W_Hf at the 180° domain wall on (010) in polar orthorhombic Hf0.5Zr0.5O2 (space group Pca2_1), tetragonal distortion pattern retained, polar layers in registry, cations ordered in alternating (001) planes, q = +2, defect at fractional coordinates (0, 0, 0) of the nonpolar parent, 53 Å² of wall per defect, wall migration without O atoms leaving their cation tetrahedra | LDA on r2SCAN+rVV10 geometries (remark: not checked against measurements; the wall slides freely from some places; uncorrected for its images' field, which can attract the wall; may be far too low, as this method favours a form midway through the step) | energy barrier for the domain wall to step through the defect in the easier direction: 0.398 eV | domain-wall step barrier through the defect, harder direction: 0.568 eV
ordered Hf0.5Zr0.5O2 [Pc], La–Ti complex (La_Zr–Ti_Hf), polar orthorhombic phase, Hf and Zr in alternate (001) planes, charge -2, spin 1/2, about C1 symmetry, nucleus: Zr with 7 O at 2.05 to 2.26 Å, 3.47 Å from the atom with the most spin | r2SCAN on HSE06 geometries (remark: not checked against measurements) | CQ(⁹¹Zr): 30.3 MHz
elementary step Ni(CH2CHCH2)2* → Ni(CH2CHCH2)* + CH2CHCH2* over the Ni/Si termination of NiSi(111) after deposition of 7.8 Ni atoms per nm², slab area 1.16 × 10⁻¹⁴ cm² per cell | harmonic transition-state theory on rev-vdW-DF2 (remark: this method missed its lab check on clean surfaces' barriers; the barrier may be far too high, as the path may not begin at the reactant's lowest pose; may be too fast, as any rise to the separated fragments isn't counted) | reactive sticking coefficient at 300 °C (log10): 0.0
gas-phase ligand exchange Rh(Me-amd)(CO)2 + Al(CH3)3 → Rh(CH3)(CO)2 + Al(Me-amd)(CH3)2, Me-amd: N,N'-dimethylacetamidinate | PW6B95-D3(BJ) on a saddle from the learned potential OrbMol-v2 (remark: not checked against measurements; DFT didn't confirm this saddle) | electronic energy of the transition state for step 2 of 2 on the singlet pathway relative to the separated reactants: -151.2 kJ/mol